α-cristobalite SiO$_{2}$ (101) slab, OCH$_{3}$ coverage 4.9 nm⁻², etch step (*O)3Si(OCH3) + HCl(g) → (*O)3SiCl + CH3OH(g) (HCl replacing OCH3), periodic slab with a lateral area of 1.63 nm²
functional: r2SCAN+rVV10
highest occupied level of the slab (after the step, with any gaseous product gone, relative to vacuum): -6.86 eV
lowest unoccupied level of the slab (after the step, with any gaseous product gone, relative to vacuum): -0.64 eV
change in the cell's outward dipole (after the step, with any gaseous product gone, from the surface before the step): -0.18 e Å